Simulation summary

Formula, Case, Functional, Remark, Result
Ga2O3 (amorphous), "O atom (bonded to 3 Ga; 1.81 Å from the defect) at interstitial H (charge +1; as a hydroxyl; nearest metals Ga at 2.4 Å, Ga at 2.5 Å, Ga at 2.8 Å, Ga at 3.0 Å and Ga at 3.1 Å)", HSE06 on r2SCAN geometries, such values missed their lab check; a learned potential made the glass; includes a lasting rearrangement of the glass, ¹⁷O quadrupole coupling C_Q (eQV_zz/h) -4.57 MHz
"reaction of SiHF2-SiH3 with H2O2/HCl in water (Si-Si bond oxidation, silicon cluster model)", "3 further explicit waters, etchant at 1 mol/L, its parts already together, multistep oxidation", DLPNO-CCSD(T)/CBS//B3LYP-D4 plus ωB97M-V/SMD solvation, "this method missed its lab check; in ωB97M-V/SMD it lies below a neighboring minimum, so is no barrier from that side", free energy of TS1 (Si–O formation with H transfer) relative to the isolated reactants at 25 °C 52.5 kJ/mol